{"formula": "single Mo adatom on Ga-substituted Cu(111) (Ga in 1/4 of the top layer)", "xc": "RPBE", "remark": "not checked against measurements; the added element's arrangement is assumed", "E_d (hopping, easiest direction) [eV]": 0.087}
{"formula": "aluminum nitride", "case": "H_i defect, in the lowest form on its migration path", "xc": "HSE06", "remark": "a rival form or path lies close; not checked against measurements", "lowest principal value of the defect elastic dipole, q = +1, Fermi energy at the valence-band maximum (expansion positive) [eV]": 3.3, "intermediate principal component of the defect elastic dipole in charge state +1, Fermi energy at the valence-band maximum, positive for a defect that expands the host [eV]": 3.3, "largest principal value of the elastic dipole tensor in charge state +1 with the Fermi level at the VBM (positive for lattice expansion) [eV]": 13.4}
{"formula": "gas-phase ion-pair formation e⁻ + SiMe3(nPr) → SiMe2(nPr)⁺ + CH3⁻ + e⁻", "xc": "B2GP-PLYP-D3(BJ)//ωB97X-D3(BJ)", "remark": "not checked against measurements", "thermodynamic threshold (T = 0 K) [eV]": 9.90}
{"formula": "hydroxylated monoclinic ZrO2(-111) (4.5 bridging OH per nm²) with adsorbed BH3", "case": "coverage 0.75 per nm², intact", "xc": "r²SCAN+rVV10", "remark": "not checked against measurements; counts from the monomer, though the vapour can be largely dimers; a bond of the surface opens", "E_slab+ads − E_slab − E_ads,free [eV]": -2.23}
{"formula": "bare TiN(100)", "case": "(benzene)(1,3-cyclohexadiene)ruthenium adsorbed on a full inhibitor layer of acetylacetone (enol) (bound by Hacac → C5H7O2* + ½ H2; 3.4 per nm²), 1.78 nm² cell", "xc": "transition-state theory on optB88-vdW//r²SCAN+rVV10", "remark": "not checked against measurements; its electronic state is in doubt; with estimated vibrations", "base-10 logarithm of the rate constant for desorption of the intact molecule in s⁻¹ at 150 °C": 10.2, "base-10 logarithm of the rate constant for desorption of the intact molecule in s⁻¹ at 250 °C": 11.7, "base-10 logarithm of the rate constant for desorption of the intact molecule in s⁻¹ at 350 °C": 12.7}
{"formula": "elementary step RhH(ads) → Rh(ads) + H(ads) on the Si-terminated (011) surface of MnP-type RhSi (axes b < a < c)", "xc": "r²SCAN+rVV10//rev-vdW-DF2", "remark": "this method puts whole depositions too far uphill", "reaction energy E_rxn, non-interacting separate adsorbates [eV]": 0.20}
{"formula": "gas-phase electron–GeHF2Cl collision process yielding the GeF2Cl⁺ fragment ion, a neutral H atom and 2 free electrons", "xc": "ωB97M-V//ωB97X-D3(BJ)", "remark": "not checked against measurements", "thermodynamic threshold (T = 0 K) [eV]": 12.87}
{"formula": "IGZO", "sg": "P2/m, No. 10", "case": "Si_Ga–V_In pair, Ga and Zn ordered in rows, charge -1, spin 1/2, on the In site with 6 O at a mean 2.19 Å, about C1 symmetry, nucleus: In with 6 O at 2.14 to 2.24 Å, 5.06 Å from the atom with the most spin", "xc": "DD-PBE0 on HSE06 geometries", "remark": "the isotropic part lacks core polarization", "A_iso(¹¹⁵In) [MHz]": -4.96, "axial hyperfine parameter b for indium-115 (with A∥ = a + 2b) [MHz]": 0.26}
{"formula": "Ge–H bond rupture by F⁻(aq) in the Ge model cluster GeH(GeH3)2–H", "case": "4 further explicit waters, etchant at 1 mol/L, direct path with no adduct", "xc": "ωB97M-V/SMD//B3LYP-D4", "remark": "this method missed its lab check; ωB97M-V's barriers for Ge and SiGe are far above those from measured etch rates", "Gibbs free energy of activation ΔG‡ at 25 °C for the greatest climb from the reactants or any previously reached minimum [kJ/mol]": 170.9, "base-10 logarithm of the per-bond Eyring rate in s⁻¹ at 25 °C and an etchant concentration of 1 mol L⁻¹": -17.2, "log k_2 (Eyring, per bond, k_2 in M⁻¹ s⁻¹, 25 °C, infinite dilution)": -17.2}
{"formula": "RhCl(PF3) + NH3 → RhH(NH2)Cl(PF3) (gas phase, oxidative addition)", "xc": "ωB97X-D3(BJ)", "remark": "a species has a lower, rearranged form", "Hirshfeld charge on Rh in the product [e]": 0.34}
{"formula": "SnSe2-on-GaSe bilayer (parallel, AbbA BcA → AbbA CaB sliding)", "case": "sites lettered from the bottom, anions in capitals, strained to a common lattice", "xc": "r²SCAN+rVV10", "remark": "not checked against measurements", "sliding barrier (out of AbbA BcA stacking) [meV per unit cell]": 16.92, "sliding barrier per area (out of AbbA BcA stacking) [meV/Å²]": 1.367, "sliding barrier (out of AbbA CaB stacking) [meV per unit cell]": 11.58}
{"formula": "P-doped silica glass (PSG, atomic P/Si = 1/8, Si32P4O74 supercell)", "case": "reaction P-O + HF → P-F + H-O of one molecule with one P-O bond, at one 1.58 Å bond picked for a low transition state, with the attacked P bonded to 4 O, and the leaving O to 2 P at an angle of 132° to the bond", "xc": "r²SCAN+rVV10", "remark": "the glass is a bond-switching model; other bonds change too; the molecule is no longer intact at the start", "zero-point contribution to the precursor-state energy (referenced to the gas-phase molecule and pristine glass) [eV]": 0.14}
{"formula": "amorphous SiO2 with 4.1 OH per nm²", "case": "reaction O-[C4H12NSi]* + Ti(NMe2)4 → O-Ti(NMe2)3* + [C4H12NSi]NMe2 (Ti(NMe2)4 = tetrakis(dimethylamido)titanium) at a full inhibitor layer of bis(dimethylamino)dimethylsilane (bound by SiMe2(NMe2)2 + H* → SiC4H12N* + C2H7N; 2.1 per nm²), less one molecule per cell,, 1.45 nm² cell, gas at 10 Pa", "xc": "transition-state theory on ωB97M-V//r²SCAN+rVV10", "remark": "not checked against measurements; a higher saddle may lie on the way; an unconfirmed saddle; one patch of a glass that a learned potential made; the reference layer relaxed to a lower form; the slab has a lower form; with estimated vibrations", "log k (base 10, k in s⁻¹) for the surface reaction from the adsorbed state at 250 °C": -2.1}
{"formula": "HfCoP", "sg": "Pnma", "case": "r2SCAN structure, axes b < a < c", "xc": "r²SCAN + SOC", "remark": "its Fermi surface is small, so slight doping could change this greatly", "areal ballistic conductance for transport normal to the (001) plane [×10¹⁵ S/m²]": 0.0407, "areal ballistic conductance for transport normal to the (100) plane [×10¹⁵ S/m²]": 0.0381, "areal ballistic conductance for transport normal to the (010) plane [×10¹⁵ S/m²]": 0.0566, "areal ballistic conductance for transport normal to the (110) plane [×10¹⁵ S/m²]": 0.0532, "areal ballistic conductance for transport normal to the (101) plane [×10¹⁵ S/m²]": 0.0414, "areal ballistic conductance for transport normal to the (011) plane [×10¹⁵ S/m²]": 0.0543}
{"formula": "clean IrO2(110)", "case": "etch step CHF3(g) → CHF (on 1 O) + 2 F (each on 1 Ir) (CHF3 breaking its C-F bond), 1.20 nm² cell", "xc": "rev-vdW-DF2//r²SCAN+rVV10", "remark": "not checked against measurements; a lower path may exist; a structure isn't fully relaxed; its electronic state is in doubt", "barrier height for the reverse reaction [eV]": 2.76}
{"formula": "interstitial O in amorphous In-Ga-Zn oxide (In:Ga:Zn = 3:2:1)", "case": "at a site where it rests at charge 0 as a peroxide ion, with O bonded to In at 2.10 Å, In at 2.12 Å, and O bonded to Zn at 2.18 Å, In at 2.21 Å", "xc": "r²SCAN", "remark": "a learned potential made the glass; not checked against measurements, and a related check on crystals missed; the RPA puts such levels lower in energy; one site in one model", "charge-state transition level (2-/0) under the CBM [eV]": 0.77}
{"formula": "gaseous Co(MeCp)2", "xc": "r²SCAN-D4//PBE0-D3(BJ)", "remark": "a ground state's spin is unsure", "energy of the quartet relative to the doublet [kJ/mol]": 64.1}
{"formula": "a-In–Ga–Zn–O with cation ratio In:Ga:Zn = 1:1:2", "case": "Zn atom (bonded to 3 O; 3.47 Å from the defect) at an O vacancy (charge 0; the missing O was bonded to 1 In, 1 Ga and 2 Zn; nearest metals In at 1.5 Å, Zn at 2.2 Å, Zn at 2.3 Å, Ga at 2.7 Å and Zn at 3.5 Å)", "xc": "HSE06 on r²SCAN geometries", "remark": "such values missed their lab check; a learned potential made the glass", "zinc-67 quadrupolar coupling C_Q [MHz]": 51.0}
{"formula": "the reaction SiF2CH3* → CH3* + SiF2* on Si-terminated hexagonal MoSi2(10-11)", "xc": "optB88-vdW//rev-vdW-DF2", "remark": "the same calculation in rev-vdW-DF2 missed its lab check", "activation barrier relative to the adsorbed reactant [eV]": 0.58}
{"formula": "cleavage of the Ge-O bond in the Ge model cluster Ge(GeH3)3-OH by aqueous HF", "case": "3 further explicit waters, etchant at 1 mol/L, direct path with no adduct", "xc": "ωB97M-V/SMD//B3LYP-D4", "remark": "this method missed its lab check", "E_el(reactant complex) − E_el(separated reactants) [kJ/mol]": -36.9, "electronic energy of the transition state relative to the separated reactants (Ge-F forms, Ge-O breaks and 4 H transfers) [kJ/mol]": 15.8, "electronic energy of the post-reaction complex with respect to the separated reactants [kJ/mol]": -51.9}
{"formula": "amorphous HfO2 with 6.7 OH per nm²", "case": "reaction O-H* + Hf(NMe2)4 → O-Hf(NMe2)3* + HNMe2 (Hf(NMe2)4 = tetrakis(dimethylamido)hafnium) at a full inhibitor layer of aniline (bound by aniline + OH* → C6H6N* + H2O; 4.2 per nm²), 1.19 nm² cell, gas at 10 Pa", "xc": "transition-state theory on optB88-vdW//r²SCAN+rVV10", "remark": "not checked against measurements; a surface atom is drawn up, over an unknown barrier; an unconfirmed saddle; one patch of a glass that a learned potential made; with estimated vibrations", "log k (base 10, k in s⁻¹) for the surface reaction from the adsorbed state at 250 °C": -12.0}
{"formula": "gaseous ZrF(OH)⁺", "case": "cation of: fluoro(hydroxo)zirconium", "xc": "ωB97M-V//ωB97X-D3(BJ)", "2S+1 (ground state)": 2}
{"formula": "gas-phase dissociative ionization e⁻ + SnCl3(NHtBu) → SnCl2(NHtBu)⁺ + Cl + 2 e⁻", "xc": "B2GP-PLYP-D3(BJ)//ωB97X-D3(BJ)", "remark": "not checked against measurements", "thermodynamic threshold (T = 0 K) [eV]": 11.16}
{"formula": "beta-Si3N4", "sg": "P63/m", "case": "Mg on Si's site next to a vacancy of N, on the N site with 3 Si neighbours at a mean 1.73 Å, net spin 0 μB at charge -1 and 1 μB at charge -2", "xc": "HSE06", "remark": "such values missed their lab check", "reorganisation energy λ for q = -1, starting at the q = -2 equilibrium geometry [eV]": 0.96, "Huang–Rhys factor on the q = -1 potential energy surface, starting from the q = -2 structure": 23, "effective harmonic phonon energy of the q = -1 potential energy curve in the -1/-2 configuration coordinate diagram [meV]": 36, "reorganisation energy λ for q = -2, starting at the q = -1 equilibrium geometry [eV]": 0.99, "Huang–Rhys factor on the q = -2 potential energy surface, starting from the q = -1 structure": 22, "effective harmonic phonon energy of the q = -2 potential energy curve in the -1/-2 configuration coordinate diagram [meV]": 38}